With PBE, we obtain for Cs2FeCdC6N6 in Fm-3m (-1.2% biaxial strain in the (001) plane) a mass per unit volume of 3.148 g/cm3, a mean NN distance of 1.619 Å, a smallest first-neighbour distance of cesium of 3.792 Å, a distance from Cs to its farthest first-shell neighbor of 3.901 Å and an out-of-plane strain normal to (001) of 0.915 %.

With PBE, we obtain for AlSb in F-43m (+1.5% biaxial strain in the (110) plane) a mass per unit volume of 4.011 g/cm3, a mean NN distance of 2.705 Å, a smallest first-neighbour distance of aluminum of 2.705 Å, a distance from Al to its farthest first-shell neighbor of 2.724 Å and an out-of-plane strain normal to (110) of -0.838 %. Experimentally, unstrained AlSb (zincblende, F-43m) has a density of 4.22 g/cm³.